First-principles data

With HSE06, we obtain for V_O plus 2 N replacing 2 neighboring O, near the a-HfO₂/a-SiO₂ heterointerface (at a depth of 0.3 Å in amorphous HfO₂ from interface 1) (remark: one site in one model; involves a charge at which two N have bonded as N2 or its anion; the defect moves or rebonds away from this site; an unsure charge correction; this method missed its lab check) a transition level above valence band of amorphous HfO2 (+6/+5) of 1.13 eV and a transition level above valence band of amorphous HfO2 (+5/+4) of 1.88 eV. Calculations on Al_Hf near the a-HfO₂/a-Al₂O₃ interface (at a depth of 2.2 Å in amorphous HfO₂ from interface 2, 6-fold coordinated by O) with HSE06 (remark: one site in one model; a metastable level; involves a charge at which the stack's own anions bond to each other; not converged with the cell's size; this method missed its lab check) yield a transition level above valence band of amorphous HfO2 (+1/0) of 1.74 eV, a transition level below conduction band of amorphous HfO2 (+1/0) of 3.81 eV, a transition level above valence band of amorphous Al2O3 (+1/0) of 1.49 eV and a transition level below conduction band of amorphous Al2O3 (+1/0) of 3.95 eV.